DFT results

Zr₃CuAuIn (Pmma, no. 51), 2 + 2 superlattice / PBEsol / formation energy: -0.37 eV per atom